[r2SCAN+rVV10] ZrC5H5Br3 (P-1, triclinic): mean Bader basin volume (Zr) = 12.7 Å³, mean Bader basin volume (C) = 10.5 Å³, mean Bader basin volume (H) = 6.2 Å³, mean Bader basin volume (Br) = 35.2 Å³
[r²SCAN] YMnGa (Pnma): mean Bader basin volume (Y) = 16.8 Å³, mean Bader basin volume (Mn) = 18.6 Å³, mean Bader basin volume (Ga) = 26.2 Å³